DFT results

formula	system	method	harmonic frequency ω [cm⁻¹]
2H-tungsten disulphide	Mo_{W}-Hᵢ associate, 2H polytype, at the measured lattice, charge -1, Cs symmetry, local vibrational mode: the 2nd highest of 4, a bend or wag of H across its bond to S	hybrid DFT (HSE06)	870